DFT results

DFT-HSE06 gives a near-interface O interstitial at Al2O3 on GaN(0001) (3.2 Å into the GaN from interface 1, the Ga face, (0001), of GaN against Al2O3, bonded to 4 Ga at charge +2, bonded to 2 Ga + 1 N at charge 0) (remark: one site in one model; a metastable level; includes a wider rearrangement of the stack; the defect moves or rebonds away from this site; this method missed its lab check; includes rebonding) a vertical charge transition level above the GaN VBM (charge +2 → +1) of 2.29 eV, a reorganization energy in the final charge state, q = +2 → +1 of 1.00 eV, a vertical charge transition level above the GaN VBM (charge +1 → +2) of 0.15 eV, a reorganization energy in the final charge state, q = +1 → +2 of 1.15 eV and a ΔQ (+2/+1) of 3.8 amu^½ Å.
DFT-HSE06 predicts that an Al vacancy near the interface of pseudomorphic Al0.25Ga0.75N on GaN(0001) (interface 1 (Ga-polar (0001) GaN vs Al0.25Ga0.75N), 4.2 Å into Al0.25Ga0.75N, 4 N nearest neighbours) (remark: one site in one model; this method missed its lab check) has a vertical charge transition level above the GaN VBM (charge -1 → -2) of 2.41 eV, a reorganization energy in the final charge state, q = -1 → -2 of 0.59 eV, a vertical charge transition level above the GaN VBM (charge -2 → -1) of 1.30 eV, a reorganization energy in the final charge state, q = -2 → -1 of 0.51 eV and a ΔQ (-1/-2) of 1.5 amu^½ Å.
DFT-HSE06 gives interstitial O near the interface of HfO2 on GaN(0001) (4.4 Å into the amorphous HfO2 from interface 2, the N face, (000-1), of GaN against HfO2, bonded to 3 Hf + 1 O at charge 0, bonded to 4 Hf at charge -2) (remark: one site in one model; a metastable level; not converged with the cell's size; this method missed its lab check; includes rebonding) a vertical charge transition level above the GaN VBM (charge -1 → -2) of 2.47 eV, a reorganization energy in the final charge state, q = -1 → -2 of 1.83 eV and a ΔQ (-1/-2) of 6.9 amu^½ Å.
DFT-HSE06 predicts that interstitial H near the interface of Si3N4 on the polar faces of GaN (2.5 Å into the GaN from interface 2, the N face, (000-1), of GaN against Si3N4, bonded to 1 N at charge +1, bonded to 2 Ga at charge -1) (remark: one site in one model; a metastable level; the H stays a proton, with its electrons on the stack's own atoms; this method missed its lab check; includes rebonding) has a vertical charge transition level above the GaN VBM (charge -1 → 0) of 0.86 eV, a reorganization energy in the final charge state, q = -1 → 0 of 1.94 eV and a ΔQ (0/-1) of 10.4 amu^½ Å.
DFT-HSE06 predicts that near-interface V_Ga, fully strained (pseudomorphic) Al0.5Ga0.5N on GaN(0001) (interface 1 (Ga-polar (0001) GaN vs Al0.5Ga0.5N), 4.1 Å into Al0.5Ga0.5N, 4 N nearest neighbours) (remark: one site in one model; a metastable level; the defect moves or rebonds away from this site; a broken-symmetry spin state; this method missed its lab check; includes rebonding) has a vertical charge transition level above the GaN VBM (charge +2 → +1) of 2.85 eV, a reorganization energy in the final charge state, q = +2 → +1 of 2.50 eV and a ΔQ (+2/+1) of 10.6 amu^½ Å.